DFT results

Compound	Space group	Theory	Result	expt.
Na3Sc3NpSe8	R-3m	HSE06	computed direct band gap 2.40 eV	-
triclinic OsTl3Br7	P1	HSE06	computed direct band gap 1.36 eV	-
EuSc2Te4	P2/m	HSE06	computed direct band gap 0.51 eV	-
NbP2O7	P21	HSE06	computed direct band gap 1.92 eV	-
orthorhombic Ca5Po4Se	Immm	HSE06	computed direct band gap 2.26 eV; computed SOC-corrected band gap 1.27 eV; computed lowest direct bandgap including spin-orbit interaction 1.58 eV	-
Cs3KHg2Cl8	P-3m1	HSE06	computed direct band gap 4.47 eV; computed SOC-corrected band gap 4.41 eV; computed lowest direct bandgap including spin-orbit interaction 4.41 eV	-
tetragonal SrC2	-	HSE06	computed direct band gap 3.80 eV; computed SOC-corrected band gap 2.94 eV	-
Ba6P2N	P21/c	r2SCAN+rVV10	computed direct band gap 0.14 eV	-
Li3Ca2TaSe6	C2/m	HSE06	computed direct band gap 1.88 eV; computed SOC-corrected band gap 1.42 eV; computed lowest direct bandgap including spin-orbit interaction 1.66 eV	-
monoclinic CaS3O10	P21/c	r2SCAN	computed direct band gap 5.98 eV	-
tetragonal Ga2SrO4	I-42d	HSE06	computed direct band gap 4.64 eV; computed SOC-corrected band gap 4.62 eV	Ga2SrO4 (phase not stated): optical gap = 4.7 eV (optical absorption)
triclinic VSc2MgO6	P1	r2SCAN+U	computed direct band gap 1.40 eV	-
orthorhombic FeCs3Se3	Cmce	HSE06	computed direct band gap 2.41 eV	-
triclinic W2TiAlO8	P-1	r2SCAN+U	computed direct band gap 1.57 eV; computed SOC-corrected band gap 1.39 eV	-
orthorhombic TiGaBa2Te5	Cmc21	HSE06	computed direct band gap 1.13 eV; computed SOC-corrected band gap 1.14 eV	-
monoclinic WAlO4	P21/c	HSE06	computed direct band gap 0.93 eV	-